{"formula": "silicon", "case": "Te(Si)-Cᵢ, charge +2, C1 symmetry, local vibrational mode: the highest of 5, mainly a stretch of Si-C", "xc": "HSE06 at r²SCAN's lattice", "harmonic wavenumber (64-site cell, one k-point) [cm-1]": 899}
{"formula": "α-cristobalite SiO2(101) with 4.9 single silanols per nm²", "case": "band of the torsion of OH bonded to Si (mixed with the Si-O stretch of OH bonded to Hf and Si; bend of OH bonded to Hf; one mode per cell) at the reacting site after the step O-HfCl3* + H2O → O-HfCl2(OH)* + HCl (earlier: HfCl4 binds at O-H and loses Cl as HCl), 1.6 nm² cell", "xc": "r²SCAN+rVV10", "remark": "such values missed their lab check in r2SCAN+rVV10; the product may have lower forms", "harmonic wavenumber [cm-1]": 816}